Within HSE06 on r²SCAN+rVV10 geometries, HfO₂:Pr (Pca2₁, 6.25% cation-site substitution, 1.56% of O sites vacant for charge balance) (unstressed, one Hf₃₀Pr₂O₆₃ SQS, uniform polarization inversion, polar → tetragonal → reversed polar) (remark: the tetragonal structure is distorted; 4f levels left out) is found to have a calculated E_gap (at the transition state) of 5.88 eV. Within HSE06 on r²SCAN+rVV10 geometries, HfO₂:Tb (Pca2₁, 12.5% cation-site substitution, 3.12% of O sites vacant for charge balance) (cell and ions relaxed to zero stress, single Hf₂₈Tb₄O₆₂ SQS cell) (remark: not checked against measurements; 4f levels left out) is found to have a calculated E_gap (counting any defect levels) of 5.39 eV.